First-principles data

- tetragonal LaInO [#129]: r²SCAN density 6.02 g/cm³, cohesive energy 5.29 eV/atom, states at Fermi level 0.47 per eV per atom
- tetragonal BaPd2Sb2 [#129]: r²SCAN density 8.03 g/cm³, energy above competing phases -32 meV/atom, cohesive energy 3.93 eV/atom, states at Fermi level 0.51 per eV per atom
- Sc2PdCu2 [I4/mmm]: r²SCAN density 6.68 g/cm³, energy above competing phases 12 meV/atom, cohesive energy 4.49 eV/atom, states at Fermi level 0.40 per eV per atom
- orthorhombic V3Rh5 [#38]: r²SCAN density 10.27 g/cm³, energy above competing phases 19 meV/atom, cohesive energy 5.55 eV/atom, states at Fermi level 0.60 per eV per atom
- MoGe2 [Pnma]: r²SCAN density 8.49 g/cm³, energy above competing phases -78 meV/atom, cohesive energy 4.60 eV/atom, states at Fermi level 0.10 per eV per atom; vs experiment: MoGe2 (β, MoSi2 type, I4/mmm): density 8.91 g/cm³ (X-ray)
- orthorhombic Na2PdS2 [#36]: r2SCAN+rVV10 density 3.67 g/cm³, energy above competing phases -21 meV/atom, cohesive energy 3.56 eV/atom
- monoclinic Cu2ZnGeTe2S2 [#5]: r²SCAN density 5.39 g/cm³, energy above competing phases 58 meV/atom, cohesive energy 3.31 eV/atom
- tetragonal La2MgIn8 [#123]: r²SCAN density 6.83 g/cm³, energy above competing phases 25 meV/atom, cohesive energy 3.05 eV/atom, states at Fermi level 0.42 per eV per atom
- CoSb2O6 [P42/mnm]: r²SCAN density 6.53 g/cm³, energy above competing phases -67 meV/atom, cohesive energy 4.50 eV/atom
- triclinic VS4I [#2]: r2SCAN+rVV10 density 3.39 g/cm³, energy above competing phases 20 meV/atom, cohesive energy 3.65 eV/atom, states at Fermi level 0.31 per eV per atom
- rhombohedral Zr4C3N [#166]: r²SCAN density 6.70 g/cm³, energy above competing phases 7 meV/atom, cohesive energy 7.57 eV/atom, states at Fermi level 0.14 per eV per atom
- monoclinic Na3Mg2SbO6 [#12]: r2SCAN+rVV10 density 4.27 g/cm³, energy above competing phases -40 meV/atom, cohesive energy 4.54 eV/atom
- orthorhombic InS: r2SCAN+U+rVV10 density 5.15 g/cm³, energy above competing phases -35 meV/atom; vs experiment: density 5.18 g/cm³
- monoclinic Sc2WC2 [#12]: PBEsol density 7.38 g/cm³, energy above competing phases 20 meV/atom, states at Fermi level 0.55 per eV per atom
- YScSe2 [R3m]: r2SCAN+rVV10 density 5.48 g/cm³, energy above competing phases 12 meV/atom, cohesive energy 5.42 eV/atom, states at Fermi level 0.25 per eV per atom
- monoclinic BaV3O8 [#11]: r2SCAN+U density 4.29 g/cm³, energy above competing phases -16 meV/atom
- rhombohedral Ca4Se3 [#166]: rev-vdW-DF2 density 3.32 g/cm³, energy above competing phases 48 meV/atom, states at Fermi level 0.18 per eV per atom
- rhombohedral HgCdSeS [#160]: r2SCAN+rVV10 density 6.53 g/cm³, energy above competing phases 37 meV/atom, cohesive energy 2.45 eV/atom
- tetragonal V3Rh2 [#139]: r²SCAN density 8.82 g/cm³, energy above competing phases 110 meV/atom, cohesive energy 5.28 eV/atom, states at Fermi level 1.11 per eV per atom
- ThPtAg [Cmcm]: r²SCAN density 12.99 g/cm³, energy above competing phases 52 meV/atom, cohesive energy 5.64 eV/atom, states at Fermi level 0.51 per eV per atom
- hexagonal V4GaC3 [#194]: r²SCAN density 6.22 g/cm³, energy above competing phases 0 meV/atom, cohesive energy 6.15 eV/atom, states at Fermi level 0.36 per eV per atom
- triclinic Ce3CoC4 [#2]: r²SCAN density 6.95 g/cm³, energy above competing phases 28 meV/atom, cohesive energy 6.20 eV/atom, states at Fermi level 0.83 per eV per atom
- orthorhombic Ti2Ge3Si [#51]: r²SCAN density 6.06 g/cm³, energy above competing phases 54 meV/atom, cohesive energy 4.71 eV/atom, states at Fermi level 0.24 per eV per atom
- tetragonal Ba2VO4 [#139]: r²SCAN density 6.11 g/cm³, energy above competing phases 29 meV/atom, cohesive energy 5.82 eV/atom
- Sn2Te5 [C2/m]: r2SCAN+rVV10 density 5.93 g/cm³, energy above competing phases 74 meV/atom, cohesive energy 2.87 eV/atom
- cubic Cu4HfTe4 [#215]: r2SCAN+rVV10 density 7.13 g/cm³, energy above competing phases 70 meV/atom, cohesive energy 4.00 eV/atom
- cubic Hf2PtCu [#225]: r²SCAN density 14.57 g/cm³, energy above competing phases 120 meV/atom, cohesive energy 6.15 eV/atom, states at Fermi level 0.94 per eV per atom
- orthorhombic ZrGeTe4 [#36]: optB86b-vdW density 6.32 g/cm³, energy above competing phases -7 meV/atom
- Hf2W3Re2 [I4/mmm]: r²SCAN density 18.11 g/cm³, energy above competing phases 115 meV/atom, cohesive energy 7.55 eV/atom, states at Fermi level 0.40 per eV per atom
- tetragonal Ca2LaAgF8 [#139]: r²SCAN density 4.54 g/cm³, energy above competing phases 38 meV/atom, cohesive energy 5.27 eV/atom
- rhombohedral SnP3 [#166]: PBEsol density 4.34 g/cm³, energy above competing phases -21 meV/atom, states at Fermi level 0.25 per eV per atom; vs experiment: density 4.1 g/cm³ (273 K)
- Sm2Ho3Si4 [P21/c]: r²SCAN density 7.14 g/cm³, energy above competing phases -15 meV/atom, states at Fermi level 0.64 per eV per atom